Calculated properties

Calculations on LiAgTe (lithium silver telluride) (No. 216) with HSE06 yield a calculated bandgap energy of 1.6 eV. Calculations on ScZn2 (P6/mmm) with BEEF-vdW yield an atomic volume of 18 Å³ per atom. With MS0, we obtain for BaLa2Zn2 intermetallic (No. 65) a formation energy per atom of -0.1 eV/atom. With r2SCAN, we obtain for ZnBe3S2Se2 (No. 160) (-4.5% (0001) biaxial strain) a frequency of the lowest Γ-point optical mode (negative values denote imaginary frequencies) of 60.11 1/cm, a mean electronic dielectric constant ε_∞ of 5.616, a directionally averaged long-wavelength refractive index of 2.370 and a birefringence (n_e − n_o) of 0.069. Calculations on Ag2CuRu intermetallic (No. 119) with rSCAN yield a net magnetic moment μ of 0.5 Bohr magnetons per atom. Calculations on CoPdNi4 intermetallic (No. 65) (+1.5% (001) biaxial strain) with PET-OMat-S (machine-learned potential) yield a ΔE vs. the undeformed cell of 3.583 meV per atom and an average of the two in-plane principal stresses (tension taken as positive) of 3.178 GPa. Calculations on CdHg3Se4 (cadmium mercury selenide) (No. 215) with PBEsol yield an atomic volume of 29 Å³ per atom. With HSE06+D3(BJ), we obtain for Zr2S3Se (No. 156) (same cell size and shape as Mo2S3Se) a calculated bandgap energy of 0.0 eV. Calculations on MgO2 (magnesium oxide) (No. 63) with PBEsol yield a frequency of the lowest Γ-point optical mode (negative values denote imaginary frequencies) of -144.7 1/cm. With HSE06, we obtain for LaWN3 (lanthanum tungsten nitride) (No. 6) (remark: doubtful: it includes the strain energy of another functional's geometry) a formation energy per atom of -1.0 eV/atom. With LDA, we obtain for BiAuOS (No. 67) (remark: without LO-TO splitting) an ω_max(Γ) of 438 1/cm. With HSE06, we obtain for SrGeP2O8 (No. 12) a calculated bandgap energy of 6.5 eV. With r2SCAN, we obtain for GaB3P3Sb (No. 8) a frequency of the lowest Γ-point optical mode (negative values denote imaginary frequencies) of 99.66 1/cm. Calculations on InAl3As2Sb2 (R3m) with HSE06 yield a formation energy per atom of -0.4 eV/atom. Calculations on ZnSbP (No. 1) with r2SCAN yield an atomic volume of 23 Å³ per atom. Calculations on LaHfNbO6 (lanthanum hafnium niobium oxide) (No. 163) (-1% (0001) biaxial strain) with r2SCAN-L yield a calculated bandgap energy of 3.9 eV.